Calculated properties

EtOH adsorbed on GaN(0001), with NH2 on three in four of the top Ga atoms and NH3 on the rest, coverage 0.95 per nm², intact
functional: r²SCAN+rVV10
remark: not checked against measurements; the slab has an unscreened polarization field
E_slab+ads − E_slab − E_ads,free: -0.48 eV

zinc-blende GaAs (space group F-43m), N on As's site next to a vacancy of As, in its lowest form at each charge
functional: r2SCAN meta-GGA
relaxation volume at charge +1, Fermi level at the top of the valence band: -35.3 Å^3
defect relaxation volume in charge state +1 at EF = E_CBM: -17.6 Å^3
min. slope of formation energy vs. (001) biaxial tensile strain across orientational variants of the defect, q = +1, EF = VBM: 110 meV/%
maximum dE_f/dε over defect orientations for biaxial tensile strain in the (001) plane, q = +1, EF at the VBM: 255 meV/%
minimum ∂E_form/∂ε over orientations, uniaxial tension along [110] with lateral relaxation, charge state +1, Fermi level at Ev: 26 meV/%
maximum strain derivative of the defect formation energy over orientations, uniaxial tension along [110], charge state +1, Fermi level at the VBM: 182 meV/%

asymmetric 46.8° grain boundary (1 -12 8)/(14 -3 2) (Σ19) in fluorite CoSi2
functional: r2SCAN meta-GGA
remark: not checked against measurements; a lower structure may exist; may depend on the cell's size
grain boundary energy per unit area: 1.48 J m⁻²

amorphous SiO2 with 4.1 OH groups/nm², O atom (bonded to C and Al, and to Si of the surface) of intact adsorbed AlMe2(OiPr), coverage 0.69 per nm²
functional: r²SCAN ΔSCF on r²SCAN+rVV10 geometries
remark: its lab check passed, but had no case like this; one small patch, and a learned potential made the glass; the surface is metastable, as it has a lower form; at best metastable, as a reacted form is lower
O 1s BE (vs. E_vac of the adsorbate-free surface, one-point calibration to experiment): 538.70 eV
XPS chemical shift of O 1s from the substrate component: 0.49 eV
initial-state component of the O 1s binding energy shift with respect to the substrate line: 0.77 eV
ΔBE_final(O 1s) vs. substrate peak: -0.28 eV

gaseous SbH2(tBu), name: (tert-butyl)dihydridoantimony
functional: ωB97M-V without VV10//ωB97X-D3(BJ)
remark: not checked against measurements
static isotropic electronic polarizability α_iso: 14.4 Å^3

titanium-doped Hf0.5Zr0.5O2, monoclinic P21/c polymorph, 6.25% cation-site doping, clamped to the polar phase's (001) plane at +2% biaxial strain, in its own lowest orientation, one quasi-random Hf15Zr15Ti2O64 cell
functional: r²SCAN+rVV10
remark: not checked against measurements
smallest pseudocubic lattice constant: 5.116 Å
intermediate pseudocubic lattice constant: 5.119 Å
longest edge of the pseudocubic cell: 5.348 Å

graphite (0001), one impact of a neutral 30 eV Ar atom, incident along the normal, on a line that passes 0.70 Å from C at the top and 0.72 Å from C at the top, slab at 0 K
functional: r²SCAN molecular dynamics
remark: one trajectory, not a mean
final KE of the retained atoms (t = 262 fs): 12.09 eV
potential energy change at the end of the simulation (262 fs): 8.10 eV
energy transferred to the surrounding solid, modelled by damping, over the full 262 fs trajectory: 7.83 eV

reaction MoCp(CO)2(NO)(g) + 4/3 O3(g) → Mo(s) + 7 CO(g) + 5/2 H2(g) + 1/2 N2(g)
functional: rev-vdW-DF2
remark: this method missed its lab check, putting depositions too far uphill
electronic reaction energy ΔEr: -3.12 eV
ΔrG at 200 °C, pi = 1 bar for every gas: -9.28 eV
ΔrG at 300 °C, pi = 1 bar for every gas: -10.39 eV
ΔrG at 400 °C, pi = 1 bar for every gas: -11.50 eV